First-principles data

When CoSrCl₄ [I4₁/a] is calculated with r2SCAN+U+rVV10, the me* (DOS) is 24 m_0, the effective DOS Nc (T = 300 K) is 2.9e+21 per cm³, the separation between the lowest conduction band and the next one of the same spin is 0.00 eV, the mh* is 14 m_0, the mdh* is 18 m_0 and the 300 K effective density of valence-band states NV is 1.9e+21 per cm³.